DFT results

PET-MAD corrected by r2SCAN, by classical dynamics run on K2Ta2WO9 [Cm], temperature: 800 finished: mean linear thermal expansion coefficient from 300 to 800 K by molecular dynamics with a DFT-corrected potential = 6.8 10⁻⁶/K